First-principles data

We ran r2SCAN-D4//ωB97X-D3(BJ) on the reactant complex of the gas-phase abstraction Mo((CH3)3CN)2Cl2 + SiCl3 → Mo((CH3)3CN)2Cl + SiCl4 (doublet) (remark: not checked against measurements) and found that its H_rel (298 K, separated reactants as zero) is -32.1 kJ mol⁻¹.
When the encounter complex of CoCl2 and SiH2Cl2 en route to the oxidative-addition product CoH(SiHCl2)Cl2 in the gas phase (quartet) is calculated with r2SCAN-D4//ωB97X-D3(BJ) (remark: not checked against measurements), the H_rel (298 K, separated reactants as zero) is -36.7 kJ mol⁻¹.
We ran ωB97M-V//ωB97X-D3(BJ) on the reactant complex of the gas-phase protolysis Cu(acac)2 + H2O2 → Cu(acac)(OOH) + Hacac (doublet; Hacac: acetylacetone (enol), acac: acetylacetonate) (remark: not checked against measurements) and found that its H_rel (298 K, separated reactants as zero) is -40.3 kJ mol⁻¹.
When the reactant complex of the gas-phase ligand exchange Rh(acac)(cod) + AlCl3 → Rh(cod)Cl + Al(acac)Cl2 (singlet; acac: acetylacetonate, cod: 1,5-cyclooctadiene) is calculated with ωB97M-V//ωB97X-D3(BJ) (remark: not checked against measurements), the H_rel (298 K, separated reactants as zero) is -153.7 kJ mol⁻¹.
When the product complex of the gas-phase abstraction Ir(acac)(CO)2 + O → Ir(CH3C(O)CHC(CH2)O)(CO)2 + OH (triplet; acac: acetylacetonate) is calculated with ωB97M-V//ωB97X-D3(BJ) (remark: not checked against measurements), the H_rel (298 K, separated reactants as zero) is -139.6 kJ mol⁻¹.
We ran ωB97M-V//ωB97X-D3(BJ) on the product complex of the gas-phase protolysis Ti(N(CH3)2)2Cl2 + HI → Ti(N(CH3)2)Cl2I + HN(CH3)2 (singlet) (remark: not checked against measurements) and found that its H_rel (298 K, separated reactants as zero) is -110.5 kJ mol⁻¹.
We ran ωB97M-V//ωB97X-D3(BJ) on the reactant complex of the gas-phase abstraction Ru(CH2CHCH2)2(cod) + H → Ru(cyclo[CH2CH2CHCHCH2CHCHCH])(CH2CHCH2)2 + H2 (doublet; cod: 1,5-cyclooctadiene) (remark: not checked against measurements) and found that its H_rel (298 K, separated reactants as zero) is -61.9 kJ mol⁻¹.
We ran ωB97M-V//ωB97X-D3(BJ) on the reactant adduct in the vapor-phase protolysis step TaCl4F + HF → TaCl3F2 + HCl (singlet) (remark: not checked against measurements) and found that its H_rel (298 K, separated reactants as zero) is -30.7 kJ mol⁻¹.
When the product complex of the gas-phase ligand exchange Co(Me-amd)2 + Al(CH3)3 → Co(Me-amd)(CH3) + Al(Me-amd)(CH3)2 (quartet; Me-amd: N,N'-dimethylacetamidinate) is calculated with ωB97M-V//ωB97X-D3(BJ) (remark: not checked against measurements), the H_rel (298 K, separated reactants as zero) is -169.8 kJ mol⁻¹.
When the product complex of the gas-phase protolysis Mo(N(CH3)2)4 + HI → Mo(N(CH3)2)3I + HN(CH3)2 (singlet) is calculated with PBE0-D3(BJ)//ωB97X-D3(BJ) (remark: not checked against measurements), the H_rel (298 K, separated reactants as zero) is -119.2 kJ mol⁻¹.
We ran PW6B95-D3(BJ)//ωB97X-D3(BJ) on the product complex of the gas-phase silylation Sc(N(CH3)2)3 + SiH4 → Sc(N(CH3)2)2(SiH3) + HN(CH3)2 (singlet) (remark: not checked against measurements) and found that its H_rel (298 K, separated reactants as zero) is -40.6 kJ mol⁻¹.
We ran PW6B95-D3(BJ)//ωB97X-D3(BJ) on the reactant complex of the gas-phase ligand exchange Ti(CH3)Cl3 + Al(N(CH3)2)3 → Ti(N(CH3)2)(CH3)Cl2 + Al(N(CH3)2)2Cl (singlet) (remark: not checked against measurements) and found that its H_rel (298 K, separated reactants as zero) is -84.8 kJ mol⁻¹.
We ran r2SCAN-D4//ωB97X-D3(BJ) on the reactant complex of the gas-phase ligand exchange TaCp(CO)4 + AlCl3 → TaCl(CO)4 + AlCpCl2 (singlet) (remark: not checked against measurements) and found that its H_rel (298 K, separated reactants as zero) is -76.2 kJ mol⁻¹.
We ran r2SCAN-D4//ωB97X-D3(BJ) on an intermediate of the gas-phase ligand exchange Co(acac)2 + BCl3 → Co(acac)Cl + BCl2OC(CH3)(CHC(CH3)(O)) (quartet, with both the old and the new bonds; acac: acetylacetonate) (remark: not checked against measurements) and found that its H_rel (298 K, separated reactants as zero) is -78.4 kJ mol⁻¹.
We ran PW6B95-D3(BJ)//ωB97X-D3(BJ) on the reactant complex of the gas-phase protolysis Ta(OH)3Cl2 + H2O → Ta(OH)4Cl + HCl (singlet) (remark: not checked against measurements) and found that its H_rel (298 K, separated reactants as zero) is -58.0 kJ mol⁻¹.
When the post-reaction complex of the gas-phase protolysis GaClF2 + HCl → GaCl2F + HF (singlet) is calculated with r2SCAN-D4//ωB97X-D3(BJ) (remark: not checked against measurements), the H_rel (298 K, separated reactants as zero) is -72.9 kJ mol⁻¹.